DFT results

dissociation of adsorbed C2H2 into adsorbed CHC and H on Pt(111) by harmonic transition-state theory on RPBE//rev-vdW-DF2 -> log10 of the forward rate coefficient in s⁻¹ at 200 °C -0.1, log10 of the forward rate coefficient in s⁻¹ at 300 °C 2.3, log10 of the forward rate coefficient in s⁻¹ at 400 °C 3.9, base-10 logarithm of the per-site reverse rate constant in s⁻¹ at 300 °C and unit coverages 7.2, log10 of the reaction probability per gas-surface collision at 300 °C 0.0
dissociation of adsorbed AlClI2 into adsorbed AlClI and I on the Al/Co-terminated CoAl(110) surface by harmonic transition-state theory on optB88-vdW//rev-vdW-DF2 (remark: the same calculation in rev-vdW-DF2 missed its lab check on barriers; an adsorbate has partly split) -> log10 of the forward rate coefficient in s⁻¹ at 200 °C 11.4, log10 of the forward rate coefficient in s⁻¹ at 300 °C 11.6, log10 of the forward rate coefficient in s⁻¹ at 400 °C 11.7
dissociation of adsorbed BH2Cl into adsorbed BH2 and Cl on Mo(110) by harmonic transition-state theory on RPBE//rev-vdW-DF2 (remark: the saddle has no imaginary mode on a rigid slab) -> log10 of the forward rate coefficient in s⁻¹ at 200 °C 10.9, log10 of the forward rate coefficient in s⁻¹ at 300 °C 11.3, log10 of the forward rate coefficient in s⁻¹ at 400 °C 11.5, base-10 logarithm of the per-site reverse rate constant in s⁻¹ at 300 °C and unit coverages 3.3, log10 of the reaction probability per gas-surface collision at 300 °C 0.0
reaction Ru(dmpd)* → Ru(CH3C(CH2)CC(CH2)CH3)* + H* on Ru(10-11), dmpd: 2,4-dimethylpentadienyl by harmonic transition-state theory on optB88-vdW//rev-vdW-DF2 (remark: the same calculation in rev-vdW-DF2 missed its lab check on barriers) -> log10 of the forward rate coefficient in s⁻¹ at 200 °C 5.2, log10 of the forward rate coefficient in s⁻¹ at 300 °C 6.7, log10 of the forward rate coefficient in s⁻¹ at 400 °C 7.7, base-10 logarithm of the per-site reverse rate constant in s⁻¹ at 300 °C and unit coverages 5.0